{"compound": "WRuCu2Al6", "space_group": "Amm2", "method": "PBEsol", "Debye temperature Θ_D from the average sound velocity [K]": 391.7}
{"compound": "trigonal TaSi4C5", "space_group": "P3m1, No. 156", "system": "point defect Sb(Ta), substitution level 1/4", "method": "r2SCAN-L", "DOS near E_F (about ±0.4 eV) [states/eV per atom]": 0.195}
{"compound": "trigonal sodium hexachloromolybdate(III) (Na3MoCl6)", "space_group": "P-31c, No. 163", "system": "point defect Cr(Mo), substitution level 1/4", "method": "BEEF-vdW", "calculated maximum gap around the Fermi energy [eV]": 0.874, "calculated electronic gap between occupied and empty levels [eV]": 0.874}
{"compound": "monoclinic Hf2Zr2Se3STe4", "space_group": "Cm, No. 8", "method": "r2SCAN+D3(BJ)", "DOS near E_F (about ±0.4 eV) [states/eV per atom]": 0.239, "mixing energy relative to HfZrSe2Te2 and HfZrS2Te2 in the P-3m1 structure [meV/atom]": -0.159}
{"compound": "orthorhombic Hf2WPt", "space_group": "Cmmm, No. 65", "method": "BEEF-vdW", "calculated band gap [eV]": 0.0}
{"compound": "sinoite (disilicon dinitride oxide)", "experiment": "refractive index 1.74 (sinoite, at 589 nm, least principal value)", "method": "r2SCAN", "onset of the high-absorption region (α ≥ 10/μm) [eV]": 7.301, "reflectance (589 nm) [%]": 8.178, "refractive index at 589 nm": 1.801, "Im(ñ) at 589 nm": 0.000, "refractive index at 193 nm": 2.135, "Im(ñ) at 193 nm": 0.006}
{"compound": "HfZrB4", "space_group": "P6/mmm", "system": "(11-20) surface, 9.4 Å film", "method": "WC", "remark": "doubtful: it includes the strain energy of another functional's geometry", "γ_surf [J/m^2]": 3.9}
{"compound": "triclinic Ca4TiN4", "space_group": "P-1, No. 2", "system": "point defect Sc(Ti), substitution level 1/4", "method": "optB88-vdW", "remark": "doubtful: it includes the strain energy of another functional's geometry", "substitutional energy [eV]": 2.2}
{"compound": "BaZn2Al", "space_group": "R-3m", "method": "HSE12s", "calculated band gap [eV]": 0.0}
{"compound": "Li2CdSiO4", "space_group": "Pmn21", "system": "In substituting for Si, 1 in 4", "method": "HSE06", "calculated maximum gap around the Fermi energy [eV]": 2.986, "calculated electronic gap between occupied and empty levels [eV]": 0.854, "total spin magnetic moment of the cell [μ_B]": 1, "largest on-site spin moment [μ_B]": 0.438}
{"compound": "rhombohedral BiAlO3", "method": "MACE-MPA-0 (machine-learned potential)", "volume per atom [A^3/atom]": 12}
{"compound": "trigonal Sn2Pt3S3Se7", "space_group": "P3m1, No. 156", "method": "optB88-vdW", "DOS near E_F (about ±0.4 eV) [states/eV per atom]": 0.135}
{"compound": "orthorhombic silver tetrathiophosphate (Ag3PS4)", "space_group": "Pmn21, No. 31", "system": "point defect Ca(Ag) (site 2 of 2), substitution level 1/12", "method": "LDA", "remark": "doubtful: it includes the strain energy of another functional's geometry", "substitutional energy [eV]": -2.4}
{"compound": "monoclinic Sc6Te3S2", "space_group": "C2, No. 5", "method": "PBEsol", "DOS near E_F (about ±0.4 eV) [states/eV per atom]": 0.618, "VRH shear modulus G [GPa]": 30.26, "VRH-averaged elastic modulus E [GPa]": 78.99, "maximum phonon frequency at Γ (simulation cell) [cm-1]": 353.9, "Hill-averaged Poisson ratio": 0.305, "longitudinal wave velocity of the polycrystalline aggregate [km/s]": 4.750}
{"compound": "(100) monoclinic Pd5Ni7 surface", "space_group": "C2/m, No. 12", "system": "17.5-Å-thick slab", "method": "PBEsol", "DOS near E_F (about ±0.2 eV) [states/eV per atom]": 1.690, "spin polarization near E_F [%]": -78.98, "largest on-site spin moment [μ_B]": 0.850}
{"compound": "tetragonal ordered Y4Ge2.5Sn0.5", "space_group": "I-4, No. 82", "system": "point defect Sn(Ge)^0 (site 1 of 2), 28-atom cell, μ_i = μ_i(pure element)", "method": "r2SCAN", "E_f [eV]": 0.5}
{"compound": "monoclinic HfTaTi2Se8", "space_group": "Cm, No. 8", "method": "OFR2", "DOS near E_F (about ±0.4 eV) [states/eV per atom]": 0.395}
{"compound": "(100) tetragonal CaCo2P2 surface", "space_group": "P4/nmm, No. 129", "system": "7.7-Å-thick slab", "method": "PBEsol", "mean nearest-neighbour distance [Å]": 2.318, "film thickness measured between the outermost atomic centers [Å]": 6.128, "minimum interatomic distance [Å]": 2.146}
{"compound": "triclinic Ta3Ti2VC6", "space_group": "P-1, No. 2", "system": "point defect Nb(Ta) (site 2 of 2), substitution level 1/6", "method": "HSE06", "DOS near E_F (about ±0.4 eV) [states/eV per atom]": 0.269}
{"compound": "NiCuAl3", "space_group": "R3m", "system": "(11-20) surface, 6.9 Å film", "method": "r2SCAN+rVV10", "work function Φ [eV]": 4.4}
{"compound": "HfCoAl2", "system": "slab model of the (001) surface, slab thickness of about 13 Å, indexed in the ordered cell, Al atoms nearest the surface replaced with Sn", "method": "HISS", "DOS near E_F (about ±0.2 eV) [states/eV per atom]": 0.435}
{"compound": "(11-20) rhombohedral ordered In0.2Ga0.8P surface", "space_group": "R3m, No. 160", "system": "3.9-Å-thick slab", "method": "r2SCAN", "EA [eV]": 3.6}
{"compound": "Hf2VCN2", "space_group": "P3m1", "system": "(11-20) surface, 7.9 Å film", "method": "HSE06", "work function Φ [eV]": 3.2}
{"compound": "tetragonal IrPd8", "space_group": "I4/mmm, No. 139", "method": "r2SCAN", "lattice parameter a [Å]": 8.280, "c lattice constant [Å]": 3.905, "ρ_calc [g/cc]": 12.95, "mean nearest-neighbour distance [Å]": 2.736, "minimum interatomic distance [Å]": 2.728}